Simulation summary

PtPd2Cu6 (C2/m) by HSE06 => density of states within about 0.2 eV of the Fermi energy 0.220 states/eV per atom